First-principles data

Task: estimate the r2SCAN+rVV10 result for tetragonal Bi2SnCd in #122 (remark: metallic, and in good metals electrons carry most of the heat).
Answer: K/μ 2.57, speed of longitudinal sound waves 2.76 km/s, shear wave velocity 1.40 km/s, average speed of sound 1.57 km/s, T_Debye 139 K and minimum lattice thermal conductivity 0.28 W m-1 K-1

Task: estimate the DFT-r2SCAN result for monoclinic SnAuF in #5 (remark: metallic, and in good metals electrons carry most of the heat).
Answer: K/μ 3.08, speed of longitudinal sound waves 2.97 km/s, shear wave velocity 1.41 km/s, average speed of sound 1.59 km/s, T_Debye 176 K and minimum lattice thermal conductivity 0.44 W m-1 K-1

Q: What does DFT-r2SCAN give for rhombohedral PtIr2Rh in #160 (remark: metallic, and in good metals electrons carry most of the heat)?
A: The K/μ is 1.99, the speed of longitudinal sound waves is 5.22 km/s, the shear wave velocity is 2.86 km/s, the average speed of sound is 3.19 km/s, the T_Debye is 391 K and the minimum lattice thermal conductivity is 1.0 W m-1 K-1.

Task: estimate the DFT-r2SCAN result for Mo4MnSi3 in I4/mcm (remark: metallic, and in good metals electrons carry most of the heat).
Answer: K/μ 1.82, speed of longitudinal sound waves 7.11 km/s, shear wave velocity 4.01 km/s, average speed of sound 4.46 km/s, T_Debye 553 K and minimum lattice thermal conductivity 1.5 W m-1 K-1